The band of the Si-H stretch of SiH bonded to two Ge and Si (one mode per cell) at the reacting site after the step PH3(g) → PH2* + H* (at the two atoms of one dimer (bare Si and bare Si)) on clean Si₀.₂₅Ge₀.₇₅(001)-2×1 (cell covering 2.5 square nanometres) was studied in r2SCAN+rVV10 (remark: the product may have lower forms), where its average length of the bonds undergoing the stretching vibration equals 1.491 angstrom and its Cartesian spring constant between the bonded atoms along the internuclear axis equals 16.3 eV/Å².

The reaction Al* + 3 F* + Ga(NMe2)3(g) → Al vacancy + AlF2(NMe2)(g) + GaF(NMe2)2(g) at a top Al atom (originally bonded to 6 F) on alpha-AlF₃ (011̄2), 6-fold coordinated site (simulation cell with a 1.92 nm² cross-section parallel to the surface) was studied in HSE06-D3(BJ)//r2SCAN+rVV10 (remark: r2SCAN+rVV10 missed its lab check on which materials etch), where its energy change of the overall reaction per etched atom equals 5.45 eV.